Simulation summary

1. chalcopyrite AlAgTe2, temperature: 300, grain: 20: DFT-PBEsol κ_lat,c (300 K, BTE, PBEsol) 2.04 W/mK